r²SCAN+rVV10 on rescaled PBEsol geometries run on Cu [Fm-3m], (2 2 1) facet, vicinal to (111), no surface reconstruction (remark: not checked against measurements) finished: specific surface energy = 2.0 J/m² [observed: Cu (Fm-3m): mean surface energy = 1.78 J/m²]
r²SCAN+rVV10 run on hexafluorobutadiene adsorbed on bare monoclinic HfO2(-111), adsorbed without dissociation, 0.76/nm² (remark: at best metastable, as a reacted form is lower in r2SCAN+rVV10) finished: minimum F-Hf distance between adsorbate F and surface Hf = 2.40 angstrom, minimum C-Hf distance between adsorbate C and surface Hf = 2.39 angstrom, minimum C-O distance between adsorbate C and surface O = 1.34 angstrom, largest C-C bond length change upon adsorption = 0.184 angstrom, largest Δd(C-F) on adsorption = 0.149 angstrom
HISS run on 2H-AlN, C_i, spin state with total moment 1 μB for defect charge -1 and 0 μB for defect charge -2, metastable form of the defect at charge -1 (remark: such values missed their lab check) finished: vertical emission energy for radiative electron capture at charge state -1 = 0.74 eV, vertical photoionisation energy for electron release from charge state -2 = 2.82 eV, vertical emission energy for radiative capture of a hole by the defect in charge state -2 = 3.80 eV, vertical photoionisation energy for hole release from charge state -1 = 5.88 eV
HSE06 on r²SCAN geometries run on amorphous oxide of Ga and Zn in the atomic ratio 2:1, O atom (bonded to 2 Ga and 1 Zn at 1.84 to 1.94 Å), melt-quench model no. 1, without defects (remark: such values missed their lab check; a learned potential made the glass) finished: nuclear quadrupole coupling constant C_Q of ¹⁷O = 5.58 MHz
r²SCAN ΔSCF run on amorphous oxide of In and Ga in the atomic ratio 1:1, hydroxyl's O at interstitial H (charge -1; with two electrons trapped on metals) (remark: a learned potential made the glass; without the cell's charged background, about 0.2 eV higher per unit of positive charge; some sites may ionize in a larger cell; some sites aren't minima in HSE06; most sites include a lasting rearrangement of the glass; most sites are probably less stable than at charge +1) finished: average O 1s binding energy shift of 16 sites with respect to the O average in the defect-free film = 0.95 eV, O 1s BE shift vs. the defect-free film's O mean (lowest of 16 sites) = 0.32 eV, highest O 1s core-level shift among 16 sites, relative to the mean O 1s binding energy of the defect-free film = 2.22 eV, mean O 1s binding-energy shift of the 3 sites coordinated by 2 In and 1 Ga, referenced to the mean for O in the defect-free film = 1.02 eV, average O 1s binding energy shift of the 4 O atoms coordinated by 3 In, with respect to the O average in the defect-free film = 0.94 eV, mean O 1s binding-energy shift of the 3 sites coordinated by 1 In and 1 Ga, referenced to the mean for O in the defect-free film = 0.93 eV
r²SCAN+rVV10 run on clean Ge(001)-(2×1), reaction SiCl2(g) → SiCl2* (addition to dangling bonds; the Si atom bridges the two sites) at neighbouring atoms of two dimers in one row (bare Ge and bare Ge), lateral cell area of 2.56 nm² finished: ZPE contribution to the overall reaction energy, from the separated reactants to the product = 0.06 eV
r²SCAN+rVV10 run on polar o-phase (Pca21) HfO2 containing uncompensated O vacancies at a site concentration of 1.56%, (001)-oriented layer strained +2% along both in-plane axes, Hf32O63 cell (remark: not checked against measurements) finished: a lattice parameter = 5.334 angstrom, unit-cell edge b = 5.117 angstrom, unit-cell parameter c = 4.976 angstrom
optB88-vdW//rev-vdW-DF2 run on Rh(C2H4)(PF3)2 adsorbate on Rh(111) (remark: the same calculation in rev-vdW-DF2 missed its lab check) finished: energy of formation from Rh(s), CH4(g), HF(g), PH3(g) and H2(g) = -4.01 eV
RPBE run on SiO2 on Si0.75Ge0.25(001) strained to Si, Si dangling bond (backed by two Si and one Ge, a model of the Pb1 centre) near the interface, 1.0 Å into the Si0.75Ge0.25 from interface 1, total charge 0, reaction: Si• + HCl → Si-Cl + H (remark: one path at one site in one model; a route with other bond changes is lower; not checked against measurements) finished: transition-state energy, ETS, with the bare neutral dangling bond and HCl in the gas phase as the energy zero = 2.41 eV
RPBE + Boltzmann transport run on ScGe2 [Cmcm] (remark: the same calculation in r2SCAN missed its lab check) finished: ρa(673 K), phonon-limited = 48.9 uOhm cm, electrical resistivity due to phonon scattering at 673 K, current along b = 70.0 uOhm cm, electron-phonon resistivity at 673 K along [001] = 33.6 uOhm cm, phonon-limited electrical resistivity at 673 K, averaged over directions = 46.5 uOhm cm
ωB97M-V/SMD//B3LYP-D4 run on the aqueous cleavage of the Si-Si bond of Si(OH)2-Si on an edge of a ten-atom cage cut from silicon and capped with H, as on a (100) face (a cluster model of silicon) by HF, 3 further explicit waters, etchant at 1 mol/L, associative path (remark: this method missed its lab check; the vibrations don't confirm a saddle) finished: electronic energy of TS2 (Si–Si bond cleavage) relative to separated reactants = -5.5 kJ mol⁻¹
HSE06 on r²SCAN geometries run on amorphous oxide of In and Ga in the atomic ratio 1:2, Ga atom (bonded to 4 O at 1.82 to 1.87 Å) (the lower in coupling of 2 such), melt-quench model no. 2, without defects (remark: such values missed their lab check; a learned potential made the glass; the sign means little, as η is near 1) finished: ⁷¹Ga quadrupole coupling C_Q (eQV_zz/h) = -18.6 MHz
transition-state theory on optB88-vdW//r²SCAN+rVV10 run on clean Ru(0001), reaction Ru(tmm)(CO)3 → C7H5O3Ru* + H* (by C-H scission; Ru(tmm)(CO)3 = tricarbonyl(trimethylenemethane)ruthenium) at a full inhibitor layer of CF3COOH (bound by CF3COOH → C2O2F3* + ½ H2; 6.3 per nm²), less one molecule per cell,, surface cell area 1.57 nm², p = 10 Pa (remark: not checked against measurements; from a constrained structure, not a true saddle; the inhibitors move aside, over an unknown barrier; the top may be a constrained point on the way into the layer; with estimated vibrations) finished: Arrhenius activation energy of the surface reaction starting from the adsorbed state at 250 °C = 2.31 eV, log k (base 10, k in s⁻¹) for the surface reaction from the adsorbed state at 250 °C = -10.2, log10 of the reverse rate constant in s⁻¹ at 250 °C = -1.6, log10 of the reaction probability at 250 °C = -24.7
HISS run on Si dangling bond back-bonded to two N and one O near the Si2N2O/Si(001) interface, 3.5 Å into the amorphous Si2N2O from interface 1, total charge 0, reaction: Si-H + H′2 → Si-H′ + HH′ (remark: one path at one site in one model; not checked against measurements) finished: EIS − [E(neutral passivated site) + E(H2, gas)] = 0.77 eV, energy of the transition state with respect to a lone neutral passivated site and a free H2 molecule = 2.96 eV, E_final − [E(isolated neutral passivated site) + E(H2, gas)] = 0.21 eV
transition-state theory on PBE0-D3(BJ) on r²SCAN+rVV10 geometries run on OSG network (SiCOH) of composition Si22C22O33H66 with as many CH3 groups as silicon atoms, one CO molecule (remark: not checked against measurements; the glass is a bond-switching model; may be too low, as a cell with no path isn't counted; uncertain by an order of magnitude or more; a real film may be far more permeable; in some cells a lower path may be missing, or the top is approximate, as no saddle converged, or what the saddle joins is unconfirmed) finished: log10 P (P in mol m⁻¹ s⁻¹ Pa⁻¹, dilute gas, 25 °C, median of 4 cells) = -18.3, log10 P (P in mol m⁻¹ s⁻¹ Pa⁻¹, dilute gas, 200 °C, median of 4 cells) = -17.0, log10 P (P in mol m⁻¹ s⁻¹ Pa⁻¹, dilute gas, 400 °C, median of 4 cells) = -16.3
r²SCAN (VASP) run on Si [Fd-3m], Tl_Si at the ESF on the (111) plane, defect charge of -1 (remark: not checked against measurements) finished: E_seg at the site nearest the fault plane, negative for binding = -0.023 eV, segregation energy at the lowest-energy site near the fault (negative = bound) = -0.089 eV
r²SCAN run on InGaZnO4 (amorphous), O atom (bonded to 1 In, 1 Ga and 1 Zn; to 2 In, 1 Ga and 1 Zn without the defect; 3.34 Å from the defect) at interstitial H (charge -1; as a hydroxyl; nearest metals In at 2.6 Å, Zn at 2.6 Å, Ga at 2.7 Å, In at 2.7 Å and In at 2.7 Å) (remark: not checked against measurements; a learned potential made the glass; metals trap two of the electrons, and in HSE06 such forms are almost never as stable as charge +1; without the cell's charged background, about 0.2 eV higher per unit of positive charge; with the core hole its sign may differ) finished: initial-state chemical shift of the O 1s binding energy from its mean in the defect-free film = -0.14 eV, initial-state chemical shift of the O 1s XPS binding energy from the same atom's defect-free value = -0.40 eV
rev-vdW-DF2 run on CH3C(CH2)NC(CH3)NC(CH3)CH3 on δ-Ni2Si(100), Ni-terminated, in the b < a < c axis setting finished: nearest surface Ni distance from adsorbate C = 2.00 angstrom, nearest surface Ni distance from adsorbate N = 1.92 angstrom, nearest surface Si distance from adsorbate N = 1.81 angstrom, max. C-C bond length (adsorbate) = 1.53 angstrom, longest C-N bond length in the adsorbate = 1.48 angstrom
RPBE run on AuAl [P21/m] (remark: not checked against measurements) finished: G/A (ballistic) across (111) = 0.543 ×10¹⁵ S/m², ballistic conductance per area, mean over all planes = 0.556 ×10¹⁵ S/m²
HSE run on interstitial Se atom inside a free-standing 2H-WSe2 monolayer at +4% biaxial strain (remark: such values missed their lab check) finished: trap level Et − Ev (2+/+) = -0.27 eV, trap depth Ec − Et (2+/+) = 1.76 eV, (+2/+1) charge transition level relative to the vacuum level = -5.87 eV
r²SCAN+rVV10 run on a-Al2O3 slab with 7.2 surface OH per nm², full inhibitor layer of pyridine (bound by pyridine → pyridine*), 0.9 molecules per nm² in a 1.11 nm² surface cell (remark: one more molecule would fit; one patch of a glass that a learned potential made; the slab has a lower form) finished: average N-Al bond length to the surface = 2.04 angstrom, average Bader charge on each molecule's largest adsorbed fragment = 0.01 e, dipole moment change per cell with respect to the uninhibited surface (positive end outward = positive) = 0.66 e Å
DD-r²SCAN run on ZB InP, H_i, spin state with total moment 1 μB for defect charge 0 and 0 μB for defect charge -1, metastable form of the defect at charge 0 (remark: one charge is never the lowest (negative U); such values missed their lab check) finished: lattice relaxation energy in charge state 0, starting from the relaxed structure of charge state -1 = 0.44 eV, S (q = 0, from the q = -1 geometry) = 35, accepting-mode phonon energy ħΩ for charge state 0, along the 0/-1 configuration coordinate = 12 meV, lattice relaxation energy in charge state -1, starting from the relaxed structure of charge state 0 = 0.50 eV, S (q = -1, from the q = 0 geometry) = 33, accepting-mode phonon energy ħΩ for charge state -1, along the 0/-1 configuration coordinate = 15 meV
RPBE//r²SCAN+rVV10 run on TiN (100) surface, bare before adsorption, with 8.4 × 10¹⁴ Cl atoms/cm² adsorbed, reaction 1/2 Cl2(g) → Cl(surface), A = 0.71 nm² per surface cell (remark: not checked against measurements) finished: mean reaction energy between zero coverage and this coverage = -1.63 eV, mean energy of reaction for raising the coverage from 5.6 per nm² to this value = -0.91 eV
ωB97X-D3(BJ) run on the gas-phase reaction Si(CH3)3(N(CH3)2) + B(OH)(OSiH3)2 → Si(CH3)3(OB(OSiH3)2) + HN(CH3)2, second reactant: a molecular model of boron's hydroxyl; surface modeled: silica finished: first reactant's reacting Si–N bond length = 1.74 angstrom, Si-N Mayer BO (reacting bond, reactant 1) = 1.07, first reactant's Hirshfeld charge on silicon = 0.41 e, reacting H-O bond distance in reactant 2 = 0.96 angstrom, H–O Mayer bond order in the second reactant (reacting bond) = 0.91